Relaxed structures from a DFT study of Er on In's site in In3AlAs4 (P-43m)

They can include metastable forms and reference structures, such as a clean host or a free molecule. Learned potentials proposed many of the starting structures, and made any amorphous part.

A periodic cell (Al6As24ErIn17), relaxed in r2SCAN+rVV10 with forces of up to 0.15 eV/Å left:
48
Lattice="-5.9727 -5.9727 5.9727 -5.9727 5.9727 5.9727 -5.9727 0 -11.9455" pbc="T T T"
In -8.955 -0.023 -8.951
As -7.408 1.363 -7.351
In -8.96 -3.008 -5.978
In -8.963 2.968 -5.965
Al -5.987 -0.043 -5.931
As -10.518 -4.6 -4.582
As -7.419 -1.466 -4.51
As -10.52 1.426 -4.536
As -4.543 1.422 -4.542
Er -11.949 -2.964 -2.974
In -8.945 0.016 -2.976
In -2.986 0.001 -2.987
In -11.946 2.991 -2.984
In -5.974 -2.979 -2.942
As -10.491 -1.359 -1.361
As -4.532 -1.423 -1.414
As -13.368 1.428 -1.433
As -7.385 1.439 -1.425
As -10.517 4.541 -1.422
In -8.953 -2.978 0.017
Al -11.933 0.044 0.042
Al -5.962 0.003 0.005
In -8.963 2.979 -0.003
As -13.365 -1.438 1.422
As -7.392 -1.424 1.44
As -4.519 1.423 1.427
As -7.411 4.55 1.414
As -10.512 1.463 1.471
In -5.963 2.999 2.939
In -11.937 -2.985 2.981
In -5.972 -2.989 2.989
In -14.931 -0.019 2.976
In -8.954 0.002 2.988
As -7.398 -4.552 4.538
As -10.521 -1.421 4.535
As -13.395 1.424 4.545
As -7.397 1.468 4.501
As -4.522 4.515 4.509
As -4.55 -1.439 4.55
Al -5.98 0.043 5.929
Al -5.957 5.934 5.933
In -8.961 -2.982 5.953
Al -11.955 0.003 5.967
In -8.954 2.977 5.974
As -7.413 -1.369 7.331
As -10.525 1.433 7.397
As -7.395 4.538 7.392
In -8.96 0.013 8.945

A periodic cell (Al6As24ErIn17, charge +2), relaxed in r2SCAN+rVV10 with forces of up to 0.17 eV/Å left:
48
Lattice="-5.9727 -5.9727 5.9727 -5.9727 5.9727 5.9727 -5.9727 0 -11.9455" pbc="T T T"
Al -6.15 0.054 -11.711
As -7.164 1.069 -7.672
In -8.61 -2.808 -6.229
Al -5.772 -0.116 -5.98
In -8.97 2.975 -6.012
As -10.435 1.374 -4.609
As -4.503 1.462 -4.577
As -7.302 -1.405 -4.52
As -11.376 -4.454 -3.753
In -8.875 0.041 -2.99
In -3.001 -0.015 -3.009
In -11.868 2.938 -3.027
Er -12.597 -2.254 -2.338
As -13.301 1.294 -1.517
As -7.279 1.424 -1.471
As -4.504 -1.409 -1.402
As -16.491 -1.29 -1.35
As -10.392 4.396 -1.434
As -10.325 -1.313 -1.325
In -8.849 -3.025 -0.009
Al -5.917 0.011 0.03
In -8.813 2.904 0.008
Al -11.779 0.089 0.076
As -13.385 -1.351 1.347
As -7.348 -1.44 1.426
As -7.387 4.572 1.41
As -10.429 1.51 1.498
As -4.533 1.473 1.485
In -11.944 -2.934 2.916
In -3.095 -0.189 2.903
In -15.129 0.086 2.944
In -6.01 -3.053 2.971
In -8.919 -0.038 2.96
In -11.888 3.004 3.043
In -5.95 3.103 3.017
As -13.391 1.393 4.437
As -7.341 1.43 4.445
As -7.411 -4.588 4.547
As -10.506 -1.435 4.49
As -4.604 -1.551 4.598
In -8.992 -3.024 5.912
Al -11.978 -0.037 5.886
Al -5.983 0.046 5.922
In -8.96 2.88 5.86
As -7.468 -1.353 7.241
As -10.608 1.46 7.287
As -7.474 4.356 7.391
In -9.085 0.05 8.799

A periodic cell (Al6As24ErIn17, charge -2), relaxed in r2SCAN+rVV10:
48
Lattice="-5.9727 -5.9727 5.9727 -5.9727 5.9727 5.9727 -5.9727 0 -11.9455" pbc="T T T"
As -7.317 1.356 -7.135
In -9.037 -2.906 -6.079
In -8.894 2.991 -5.903
Al -6 -0.118 -5.787
As -10.461 -4.649 -4.686
As -10.55 1.494 -4.578
As -7.494 -1.522 -4.453
As -4.606 1.388 -4.419
Er -12.247 -3.17 -3.223
In -9.129 -0.048 -2.998
In -11.992 3.013 -2.99
In -2.997 0.024 -2.896
In -5.936 3.009 -2.825
As -10.687 -1.519 -1.466
As -7.539 1.387 -1.484
As -4.604 -1.456 -1.407
As -13.391 1.453 -1.414
As -10.557 4.532 -1.38
Al -6.215 -0.111 -0.051
In -9.115 -3.042 0.011
Al -11.959 -0.011 0.015
In -8.991 2.953 0.031
As -4.81 1.312 1.277
As -7.472 4.591 1.418
As -7.561 -1.516 1.451
As -13.331 -1.427 1.528
As -10.544 1.395 1.476
In -2.656 0.506 2.634
In -5.993 2.986 2.841
In -5.927 -2.861 3.016
In -14.961 -0.008 3.008
In -11.989 2.926 3.033
In -9.046 -0.072 3.08
As -4.338 -1.201 4.309
As -7.434 1.513 4.428
As -7.281 -4.563 4.508
As -13.43 1.408 4.597
As -10.386 -1.567 4.781
Al -5.863 0.15 5.738
Al -11.94 -0.036 5.965
In -8.977 2.962 5.978
In -8.641 -3.291 6.409
As -7.259 -1.121 7.239
As -7.354 4.548 7.302
As -10.58 1.465 7.405
In -8.908 0.067 8.862
As -10.371 -1.548 10.352
Al -11.815 -0.133 11.779

A periodic cell (Al12As48ErIn35), relaxed in r2SCAN+rVV10:
96
Lattice="5.9727 11.9455 5.9727 5.9727 5.9727 -11.9455 -5.9727 11.9455 -5.9727" pbc="T T T"
In 0.001 14.931 -14.933
As 1.426 16.491 -13.374
As 4.537 19.348 -13.376
Al 0.002 11.942 -11.945
In -2.984 14.927 -11.94
In 2.987 14.934 -11.948
Al -0.005 17.884 -11.909
Al 5.967 17.92 -11.946
In 2.993 20.911 -11.932
As 4.523 10.577 -10.579
As 1.428 13.377 -10.523
As -1.428 16.464 -10.489
As 4.543 16.491 -10.516
As 1.429 19.345 -10.511
As 7.395 19.345 -10.515
As 4.549 22.468 -10.511
In 0.007 8.959 -8.958
Er 5.976 8.959 -8.957
In 2.985 11.96 -8.965
In 5.973 14.934 -8.959
In 2.987 17.918 -8.955
In 5.971 20.904 -8.958
In 2.987 23.895 -8.954
In 0.011 14.92 -8.95
As 1.44 10.516 -7.401
As -1.416 13.364 -7.408
As 4.548 13.378 -7.396
As 1.431 16.486 -7.397
As 7.403 16.489 -7.401
As 4.548 19.345 -7.4
As 1.429 22.462 -7.4
As 7.399 22.464 -7.408
As 4.548 25.32 -7.397
As 4.522 7.337 -7.34
As 7.427 10.583 -7.338
Al 0 5.976 -5.966
In 2.984 8.952 -5.958
Al 0.008 11.943 -5.975
In -2.977 14.921 -5.989
In 2.991 14.935 -5.968
In 8.961 14.933 -5.971
Al -0.003 17.911 -5.976
Al 5.977 17.917 -5.971
In 2.988 20.903 -5.975
In 8.955 20.908 -5.987
Al 5.983 11.982 -5.935
As -1.419 10.512 -4.556
As -4.521 13.31 -4.609
As 1.428 19.337 -4.556
As 1.426 7.401 -4.534
As 4.548 10.522 -4.541
As 1.428 13.376 -4.544
As 7.403 13.404 -4.513
As -1.435 16.488 -4.547
As 4.547 16.495 -4.54
As 10.523 16.491 -4.548
As 7.408 19.346 -4.543
As 4.55 22.458 -4.548
In -2.986 5.976 -2.992
In 2.988 5.97 -2.984
In 0.005 8.972 -2.993
In 5.972 8.959 -2.984
In -2.977 11.931 -2.996
In 2.986 11.948 -2.986
In -0.005 14.931 -2.989
In 5.962 14.945 -2.965
In 2.984 17.919 -2.987
In 8.952 17.902 -2.981
In -0.001 20.893 -3.009
In 2.991 23.889 -2.993
As -1.433 7.426 -1.451
As 1.434 22.436 -1.462
As 1.427 4.544 -1.428
As 4.543 7.401 -1.428
As 1.425 10.525 -1.429
As 4.538 13.373 -1.422
As 1.425 16.489 -1.43
As 7.396 16.489 -1.413
As 4.549 19.343 -1.432
As -1.422 19.356 -1.429
Al -0.006 6.005 -0.033
In 2.982 8.962 -0.006
Al 5.971 11.943 -0.002
In 2.98 14.931 0.002
Al 0 17.918 -0.003
In 2.988 20.9 -0.008
Al 0.009 23.854 -0.039
As 1.426 7.405 1.425
As 4.541 10.516 1.421
As 7.399 13.368 1.428
As 4.542 16.489 1.426
As 1.428 19.348 1.423
In 2.994 5.989 2.99
In 2.985 11.943 2.982
In 5.973 14.931 2.984
As 4.545 13.369 4.538

A periodic cell (Al6As24ErIn17), relaxed in HSE06 with forces of up to 0.12 eV/Å left:
48
Lattice="-5.9727 -5.9727 5.9727 -5.9727 5.9727 5.9727 -5.9727 0 -11.9455" pbc="T T T"
As -7.438 1.341 -7.331
In -8.95 -3.003 -5.986
In -8.969 2.97 -5.957
Al -5.985 -0.047 -5.924
As -10.486 -4.624 -4.607
As -7.419 -1.466 -4.503
As -10.521 1.429 -4.532
As -4.541 1.42 -4.534
Er -11.949 -2.968 -2.976
In -8.94 0.023 -2.974
In -2.985 -0.008 -2.987
In -11.943 2.993 -2.985
In -5.976 -2.982 -2.942
As -4.536 -1.424 -1.417
As -13.367 1.43 -1.438
As -7.383 1.446 -1.425
As -10.516 4.536 -1.418
As -10.465 -1.341 -1.335
In -8.947 -2.983 0.031
Al -11.935 0.05 0.049
Al -5.963 0.006 0.005
In -8.959 2.98 0
As -13.366 -1.439 1.426
As -7.39 -1.423 1.444
As -4.518 1.428 1.425
As -7.406 4.547 1.417
As -10.51 1.468 1.473
In -5.962 2.994 2.941
In -11.936 -2.984 2.98
In -5.974 -2.987 2.991
In -14.925 -0.03 2.983
In -8.955 0.003 2.986
In -2.99 -0.033 2.987
As -7.4 -4.554 4.532
As -10.522 -1.418 4.529
As -4.549 -1.44 4.548
As -13.395 1.427 4.548
As -7.401 1.469 4.499
As -4.521 4.512 4.505
In -8.967 -2.984 5.938
Al -5.979 0.049 5.924
Al -5.96 5.928 5.928
Al -11.953 0.005 5.969
In -8.955 2.98 5.968
As -7.443 -1.348 7.308
As -10.526 1.444 7.396
As -7.398 4.532 7.391
In -8.968 0.02 8.944

A periodic cell (Al6As24ErIn17, charge +2), relaxed in HSE06:
48
Lattice="-5.9727 -5.9727 5.9727 -5.9727 5.9727 5.9727 -5.9727 0 -11.9455" pbc="T T T"
Al -6.148 0.023 -11.732
As -7.08 1.013 -7.752
In -8.607 -2.719 -6.268
Al -5.764 -0.13 -5.984
In -9.035 3.095 -5.942
As -10.433 1.383 -4.607
As -4.502 1.445 -4.568
As -7.307 -1.392 -4.508
As -11.339 -4.558 -3.747
In -2.98 -0.014 -2.997
In -8.864 0.061 -2.983
In -11.884 2.931 -3.029
Er -12.511 -2.339 -2.429
As -13.336 1.331 -1.495
As -7.279 1.433 -1.456
As -4.515 -1.42 -1.424
As -16.509 -1.283 -1.394
As -10.395 4.351 -1.415
As -10.321 -1.274 -1.305
In -8.877 -3.008 0.013
Al -5.915 -0.001 0.019
In -8.824 2.885 0.034
Al -11.811 0.103 0.071
As -7.354 -1.438 1.434
As -13.374 -1.344 1.385
As -7.39 4.557 1.42
As -10.445 1.488 1.512
As -4.523 1.465 1.46
In -11.931 -2.953 2.925
In -3.072 -0.176 2.868
In -6.01 -3.044 2.975
In -15.102 0.036 3.012
In -8.922 -0.044 2.97
In -11.906 2.984 3.036
In -5.943 3.069 2.992
As -7.363 1.45 4.436
As -10.52 -1.431 4.492
As -13.406 1.407 4.47
As -7.407 -4.573 4.563
As -4.605 -1.498 4.563
In -8.996 -3.004 5.91
Al -11.988 -0.033 5.904
Al -5.988 0.072 5.903
In -8.992 2.879 5.862
As -7.476 -1.323 7.22
As -10.609 1.451 7.311
As -7.477 4.337 7.369
In -9.058 0.065 8.819

A periodic cell (Al6As24ErIn17, charge -2), relaxed in HSE06:
48
Lattice="-5.9727 -5.9727 5.9727 -5.9727 5.9727 5.9727 -5.9727 0 -11.9455" pbc="T T T"
As -7.335 1.341 -7.136
In -9.037 -2.905 -6.078
In -8.902 2.991 -5.914
Al -5.995 -0.112 -5.789
As -10.453 -4.65 -4.684
As -10.546 1.488 -4.575
As -7.49 -1.522 -4.453
As -4.601 1.398 -4.422
Er -12.244 -3.165 -3.215
In -9.122 -0.051 -2.994
In -11.985 3.009 -2.988
In -2.997 0.017 -2.905
As -10.683 -1.512 -1.459
As -7.531 1.396 -1.491
As -4.603 -1.451 -1.406
As -13.394 1.456 -1.417
As -10.552 4.536 -1.385
In -9.11 -3.03 0.012
Al -6.211 -0.101 -0.049
Al -11.956 -0.003 0.016
In -8.99 2.956 0.025
As -4.802 1.319 1.281
As -7.465 4.589 1.413
As -7.553 -1.513 1.459
As -13.332 -1.434 1.513
As -10.54 1.406 1.48
In -2.653 0.497 2.627
In -5.994 2.986 2.848
In -5.929 -2.865 3.022
In -14.954 -0.014 3.002
In -11.991 2.928 3.039
In -11.905 -2.954 3.143
In -9.049 -0.076 3.082
As -4.342 -1.21 4.311
As -7.434 1.504 4.43
As -7.289 -4.569 4.502
As -13.438 1.41 4.598
As -10.382 -1.573 4.778
Al -5.867 0.137 5.747
Al -11.934 -0.035 5.954
In -8.981 2.961 5.973
In -8.631 -3.302 6.408
As -7.283 -1.123 7.236
As -7.359 4.536 7.308
As -10.582 1.467 7.407
In -8.917 0.067 8.867
As -10.384 -1.538 10.357
Al -11.825 -0.127 11.792

A periodic cell (Al6As24ErIn17), relaxed in DD-RSH-CAM with forces of up to 0.14 eV/Å left:
48
Lattice="-5.9727 -5.9727 5.9727 -5.9727 5.9727 5.9727 -5.9727 0 -11.9455" pbc="T T T"
As -7.436 1.336 -7.326
In -8.951 -3.004 -5.987
In -8.969 2.97 -5.957
Al -5.985 -0.049 -5.922
As -10.489 -4.628 -4.611
As -7.417 -1.465 -4.505
As -10.524 1.426 -4.534
As -4.543 1.417 -4.537
Er -11.949 -2.966 -2.975
In -8.939 0.024 -2.974
In -2.985 -0.008 -2.987
In -11.943 2.994 -2.985
In -5.976 -2.981 -2.94
As -4.538 -1.421 -1.414
As -13.364 1.428 -1.436
As -7.38 1.444 -1.422
As -10.518 4.539 -1.415
As -10.467 -1.336 -1.33
In -8.946 -2.983 0.031
Al -5.963 0.006 0.006
In -8.959 2.98 -0.001
Al -11.936 0.052 0.051
As -13.363 -1.437 1.422
As -7.386 -1.42 1.441
As -4.519 1.424 1.422
As -7.404 4.55 1.413
As -10.512 1.467 1.472
In -5.962 2.994 2.939
In -11.935 -2.984 2.98
In -5.974 -2.987 2.991
In -14.925 -0.03 2.983
In -8.954 0.002 2.986
In -2.99 -0.034 2.988
As -7.398 -4.557 4.535
As -10.526 -1.415 4.532
As -7.398 1.468 4.5
As -4.523 4.513 4.507
As -4.552 -1.438 4.551
As -13.393 1.424 4.551
In -8.967 -2.984 5.938
Al -5.978 0.051 5.922
Al -5.96 5.926 5.926
Al -11.954 0.005 5.969
In -8.955 2.98 5.969
As -7.441 -1.343 7.302
As -10.53 1.441 7.393
As -7.396 4.536 7.388
In -8.968 0.021 8.943

A periodic cell (Al6As24ErIn17, charge +2), relaxed in DD-RSH-CAM with forces of up to 0.14 eV/Å left:
48
Lattice="-5.9727 -5.9727 5.9727 -5.9727 5.9727 5.9727 -5.9727 0 -11.9455" pbc="T T T"
Al -6.135 0.05 -11.707
As -7.152 1.046 -7.69
In -8.608 -2.794 -6.24
Al -5.772 -0.122 -5.985
In -8.979 2.988 -6.006
As -10.436 1.374 -4.608
As -4.51 1.451 -4.575
As -7.302 -1.401 -4.518
As -11.374 -4.458 -3.752
In -2.991 -0.01 -3.006
In -8.863 0.051 -2.99
In -11.877 2.933 -3.024
Er -12.591 -2.259 -2.343
As -13.312 1.285 -1.511
As -7.269 1.429 -1.468
As -4.504 -1.412 -1.411
As -16.484 -1.281 -1.351
As -10.394 4.389 -1.437
As -10.303 -1.296 -1.307
In -8.85 -3.031 0.003
Al -5.914 0.006 0.024
In -8.816 2.902 0.009
Al -11.784 0.09 0.079
As -13.395 -1.344 1.346
As -7.347 -1.436 1.426
As -7.384 4.566 1.415
As -10.432 1.504 1.5
As -4.535 1.464 1.479
In -11.946 -2.933 2.907
In -3.098 -0.194 2.899
In -15.132 0.08 2.946
In -6.012 -3.049 2.976
In -8.921 -0.04 2.964
In -11.895 2.996 3.043
In -5.933 3.101 3.014
As -13.398 1.384 4.441
As -7.343 1.443 4.436
As -10.517 -1.435 4.491
As -7.4 -4.589 4.563
As -4.611 -1.539 4.604
In -8.998 -3.025 5.911
Al -11.983 -0.038 5.891
Al -5.988 0.061 5.914
In -8.963 2.882 5.866
As -7.471 -1.345 7.22
As -10.617 1.459 7.29
As -7.467 4.36 7.389
In -9.084 0.051 8.797

A periodic cell (Al6As24ErIn17, charge -2), relaxed in DD-RSH-CAM:
48
Lattice="-5.9727 -5.9727 5.9727 -5.9727 5.9727 5.9727 -5.9727 0 -11.9455" pbc="T T T"
As -7.33 1.338 -7.133
In -9.039 -2.903 -6.081
In -8.901 2.992 -5.912
Al -5.995 -0.117 -5.785
As -10.452 -4.656 -4.691
As -10.552 1.487 -4.578
As -7.491 -1.523 -4.452
As -4.606 1.394 -4.423
Er -12.236 -3.163 -3.217
In -9.127 -0.053 -2.994
In -11.988 3.01 -2.987
In -2.997 0.019 -2.902
As -10.691 -1.512 -1.457
As -7.53 1.392 -1.493
As -4.605 -1.449 -1.402
As -13.392 1.453 -1.412
As -10.555 4.538 -1.381
Al -6.216 -0.106 -0.052
In -9.113 -3.032 0.011
Al -11.956 -0.002 0.017
In -8.988 2.955 0.025
As -4.805 1.312 1.274
As -7.464 4.595 1.41
As -7.554 -1.513 1.457
As -13.326 -1.433 1.514
As -10.54 1.402 1.479
In -2.659 0.497 2.632
In -5.992 2.987 2.844
In -5.927 -2.861 3.025
In -14.953 -0.015 3.003
In -11.989 2.927 3.041
In -11.902 -2.954 3.147
In -9.05 -0.079 3.085
As -4.337 -1.201 4.308
As -7.433 1.505 4.429
As -7.286 -4.568 4.507
As -13.435 1.407 4.602
As -10.379 -1.575 4.789
Al -5.863 0.142 5.739
Al -11.933 -0.037 5.954
In -8.982 2.959 5.975
In -8.637 -3.295 6.406
As -7.278 -1.116 7.227
As -7.359 4.542 7.305
As -10.59 1.465 7.406
In -8.916 0.069 8.864
As -10.382 -1.538 10.357
Al -11.825 -0.13 11.787
